aqueous species Cu(CO3)(H2O)2⁻, T-shaped, singlet, ligand bound by 1 O; ligand, in any protonation state: carbonate by B3LYP-D4/C-PCM with no outer waters -> bond distance R(Cu–O) to the ligand 1.885 Å, shortest bond distance between copper and an aqua ligand 1.958 Å, greatest copper–oxygen bond length to an aqua ligand 2.477 Å